WC (P-6m2), cleavage on the (01-12) plane, WC-type structure, cut between atomic planes 0.41 Å apart, with C outermost on one side and W on the other by r2SCAN meta-GGA (remark: r2SCAN probably overstates the clean faces' magnetism) → rigid decohesion energy at an opening of 1.05 Å 6.960 J/m2, rigid decohesion energy at an opening of 1.4 Å 8.528 J/m2, rigid decohesion energy at an opening of 1.9 Å 9.661 J/m2, rigid decohesion energy at an opening of 2.6 Å 10.305 J/m2, rigid decohesion energy at an opening of 3.6 Å 10.609 J/m2, unrelaxed cleavage energy at full separation 10.732 J/m2
molybdenum (No. 229), (100) cleavage through a layer of substitutional Sn on Mo sites, 1 Sn per 4 primitive in-plane unit cells (planar density 2.52 × 10¹⁴ cm⁻²), electrically neutral cell, fracture plane between layers initially 1.58 Å apart by r2SCAN meta-GGA (remark: r2SCAN probably overstates the clean faces' magnetism) → rigid decohesion energy at an opening of 0.25 Å 0.408 J/m2, rigid decohesion energy at an opening of 0.45 Å 1.048 J/m2, rigid decohesion energy at an opening of 0.65 Å 1.781 J/m2, rigid decohesion energy at an opening of 0.9 Å 2.683 J/m2, rigid decohesion energy at an opening of 1.4 Å 4.152 J/m2, rigid decohesion energy at an opening of 2.2 Å 5.477 J/m2
silica (No. 136), cleavage fracture on (100) planes, rutile-type, interlayer spacing 0.47 Å at the cleavage plane, O as the top layer of each surface by r2SCAN meta-GGA → rigid decohesion energy at an opening of 1.4 Å 4.043 J/m2, rigid decohesion energy at an opening of 1.9 Å 4.447 J/m2, rigid decohesion energy at an opening of 2.6 Å 4.677 J/m2, rigid decohesion energy at an opening of 3.6 Å 4.775 J/m2, unrelaxed cleavage energy at full separation 4.798 J/m2
copper (No. 225), (100) cleavage through a layer of substitutional Se on Cu sites, 1 Se per 4 primitive in-plane unit cells (planar density 3.92 × 10¹⁴ cm⁻²), electrically neutral cell, fracture plane between layers initially 1.79 Å apart by r2SCAN meta-GGA → rigid decohesion energy at an opening of 2.2 Å 2.254 J/m2, unrelaxed cleavage energy at full separation 2.524 J/m2
indium phosphide (No. 216), cleavage fracture on (100) planes, cleaved between atomic layers 1.48 Å apart, one surface P-terminated and the other In-terminated by r2SCAN meta-GGA → rigid decohesion energy at an opening of 1.05 Å 1.853 J/m2, rigid decohesion energy at an opening of 1.4 Å 2.504 J/m2, rigid decohesion energy at an opening of 1.9 Å 3.042 J/m2, rigid decohesion energy at an opening of 2.6 Å 3.373 J/m2, rigid decohesion energy at an opening of 3.6 Å 3.613 J/m2
titanium nitride (No. 225), (100) cleavage through a layer of substitutional F on N sites, 2.79 F/nm² (1 per 4 in-plane primitive cells), charge-neutral cell, cleaved between planes 2.12 Å apart, Ti and N in the outermost layer of both faces by r2SCAN meta-GGA → rigid decohesion energy at an opening of 2.2 Å 3.041 J/m2, unrelaxed cleavage energy at full separation 3.353 J/m2
Ge (Fd-3m), cleavage on the (111) plane, cut between atomic planes 2.46 Å apart by r2SCAN meta-GGA → rigid decohesion energy at an opening of 0.15 Å 0.080 J/m2, rigid decohesion energy at an opening of 0.3 Å 0.265 J/m2, rigid decohesion energy at an opening of 0.45 Å 0.501 J/m2, rigid decohesion energy at an opening of 0.6 Å 0.756 J/m2, rigid decohesion energy at an opening of 0.8 Å 1.094 J/m2, rigid decohesion energy at an opening of 1.05 Å 1.483 J/m2
Cu3Sn (Pmmn), cleavage on the (011) plane, D0a structure, axes b < c < a, cut between atomic planes 0.61 Å apart, with Cu outermost on both sides by r2SCAN meta-GGA → rigid decohesion energy at an opening of 0.15 Å 0.076 J/m2, rigid decohesion energy at an opening of 0.3 Å 0.252 J/m2, rigid decohesion energy at an opening of 0.45 Å 0.477 J/m2, rigid decohesion energy at an opening of 0.53 Å 0.607 J/m2, rigid decohesion energy at an opening of 0.6 Å 0.722 J/m2, rigid decohesion energy at an opening of 0.8 Å 1.046 J/m2